Computed values

Task: estimate the DFT-PBEsol result for the band of the antisymmetric deformation of CH3 bonded to Si (6 modes per cell) at the reacting site before the step O-H* + HfCl4 → O-HfCl3* + HCl on α-cristobalite SiO2(101) surface with 2.4 trimethylsiloxy and 2.4 OH groups per nm² (1.6 nm² cell) (remark: not checked against measurements; one of several forms of this termination; rough, from few k-points).
Answer: integrated IR absorption intensity per cell, summed over both in-plane polarisations 27 km/mol